{"formula": "CaYMo2O8", "sg": "I-4", "case": "temp. 600 K", "xc": "r2SCAN+U", "median velocity of the phonons responsible for heat conduction [km s⁻¹]": 2.9}
{"formula": "Fe2Ni2Ir", "sg": "C2/m", "xc": "r2SCAN", "main component V_zz of the EFG tensor at Ir [×10²¹ V/m²]": -5.13, "η of the EFG at Ir": 0.54, "Ir quadrupolar coupling constant C_Q (absolute value) [MHz]": 101, "maximum iridium nuclear quadrupole resonance (NQR) frequency [MHz]": 53.1}
{"formula": "Fd-3m CoAl2O4(111) on P3121 GeO2(10-10)", "xc": "r2SCAN+rVV10", "work of separation [J/m2]": 1.30, "closest atomic contact across the interface [Å]": 1.72, "dipole potential step across the interface [eV]": -0.12}
{"formula": "cotunnite-type barium fluoride", "case": "S on the F site (S_F), 4c site (0.47, 0.25, 0.83), most favorable growth conditions for this defect", "xc": "r2SCAN with HSE06 band edges", "remark": "further charges may be stable", "E_form at the VBM (q = +2) [eV]": -3.65}
{"formula": "Rh2IrO6", "sg": "P4_2/mnm", "xc": "r2SCAN", "paramagnetic Curie temperature θ_p [K]": 12}
{"formula": "Sr3GaP3", "sg": "Cmce", "xc": "HSE06 with spin–orbit coupling", "undoped Seebeck coefficient at 600 K [μV/K]": -332}
{"formula": "Au2Sb3Xe2F19", "sg": "P-1", "case": "197Au Mössbauer spectrum", "xc": "r2SCAN+rVV10", "ΔE_Q(Au) [mm/s]": 2.38, "main component V_zz of the EFG tensor at Au [×10²¹ V/m²]": 19.8, "η of the EFG at Au": 0.92}
{"formula": "HfPd2Pt", "sg": "I4/mmm", "xc": "r2SCAN", "main component V_zz of the EFG tensor at Pt [×10²¹ V/m²]": -31.2, "η of the EFG at Pt": 0.00}
{"formula": "Ag4Hg3Sn2Se9", "sg": "P1", "case": "p-type carriers", "xc": "r2SCAN with spin–orbit coupling", "remark": "The undoped crystal's own electrons and holes change the coefficient by 10 μV/K or more up to 10¹⁸ per cm³ at 600 K and up to 10¹⁹ at 900 K, and the second set's often at heavier doping and lower temperature too. Those values, of which some even have their sign reversed, hang on the gap, and on giving electrons and holes the same relaxation time. r2SCAN usually makes a gap too narrow. HSE06 gives these bands a gap of 0.95 eV", "peak relaxation-time-normalized power factor at 300 K [×10¹⁰ W/(m K² s)]": 6.4, "peak relaxation-time-normalized power factor at 600 K [×10¹⁰ W/(m K² s)]": 17}
{"formula": "ordered W0.5Mo0.5S2", "sg": "P-3m1", "xc": "HSE06 with spin–orbit coupling", "undoped electrical conductivity over relaxation time at 600 K [×10¹⁸ per Ω m s]": 1.7e-05}
{"formula": "Cu2CdGeTe3S", "sg": "Cm", "xc": "r2SCAN+rVV10", "one-dimensional rms displacement of Cu atoms at 298 K [Å]": 0.134, "one-dimensional rms displacement of Cd atoms at 298 K [Å]": 0.132, "one-dimensional rms displacement of Ge atoms at 298 K [Å]": 0.100, "one-dimensional rms displacement of Te atoms at 298 K [Å]": 0.107, "one-dimensional rms displacement of S atoms at 298 K [Å]": 0.106}
{"formula": "lithium disilicate", "sg": "Ccc2", "xc": "r2SCAN", "Kurtz–Perry effective second-harmonic generation coefficient d_KP [pm/V]": 0.11, "maximum SHG coefficient d for parallel pump and harmonic polarizations [pm/V]": 0.18}
{"formula": "Ca7In2Ga", "sg": "C2/c", "xc": "r2SCAN", "Ga quadrupolar coupling constant C_Q (absolute value) [MHz]": 14.7, "maximum gallium nuclear quadrupole resonance (NQR) frequency [MHz]": 7.33}
{"formula": "Ba3AuSi2", "sg": "P21/c", "xc": "r2SCAN", "main component V_zz of the EFG tensor at Au [×10²¹ V/m²]": -49.0, "η of the EFG at Au": 0.46, "Au quadrupolar coupling constant C_Q (absolute value) [MHz]": 648, "maximum gold nuclear quadrupole resonance (NQR) frequency [MHz]": 335}
{"formula": "MnAsF2", "sg": "P2_1/m", "xc": "r2SCAN+U+rVV10", "⟨q_Bader⟩(Mn) [e]": 1.64, "⟨q_Bader⟩(As) [e]": 0.04, "⟨q_Bader⟩(F) [e]": -0.84}
{"formula": "La3MnAl3Ge2", "sg": "P-62m", "xc": "r2SCAN with spin–orbit coupling", "La orbital moment for magnetization along the c axis [μB]": -0.006, "Mn orbital moment for magnetization along the c axis [μB]": -0.011, "orbital moment per Mn atom (M ∥ a) [μB]": 0.004}